DFT results

HSE06-D3(BJ)//r²SCAN+rVV10 predicts that the reaction La* + 3 Cl* + 3 HBr(g) → La vacancy + LaBr3(g) + 3 HCl(g) at a top La atom (originally bonded to 8 Cl) on LaCl3(10-10) (1.96 nm² cell) (remark: r2SCAN+rVV10 missed its lab check on which materials etch) has an overall reaction energy per atom removed of 4.88 eV. rev-vdW-DF2//r²SCAN+rVV10 predicts that the reaction Hf* + 4 F* + 4 CH3OH(g) → Hf(OCH3)4(g) + 4 HF(g) at the added Hf atom (originally bonded to 6 F) on HfF4(100) with a single HfF4 unit added (periodic surface cell, 1.52 nm² in area) (remark: r2SCAN+rVV10 missed its lab check on which materials etch) has an overall reaction energy per atom removed of 3.16 eV.